First-principles data

Crystal & System & Method & Remark & Result \\
\hline
CH₃C(CH)C(CH)CH₃* on Ru(101̄1) & - & rev-vdW-DF2 & - & net adsorbate charge (Bader partitioning of the electron density) -0.76 e; work-function difference between the surface with and without the adsorbate, one adsorbate per 0.93 nm² -0.95 eV; highest harmonic vibrational frequency of the adsorbate 3020 cm^-1 \\
SiH₄ on N(CH₃)₂-precovered Mo(110) (2.7 N(CH₃)₂/nm²) & in-plane cell area 1.12 nm² & rev-vdW-DF2 & the layer rearranges into a higher form than its reference, and a lower one may exist; an adsorbed state may be short-lived; it may split as it lands & net adsorbate charge (Bader partitioning of the electron density) -0.75 e; adsorbate-induced work function change 0.03 eV; highest harmonic vibrational frequency of the adsorbate 2109 cm^-1 \\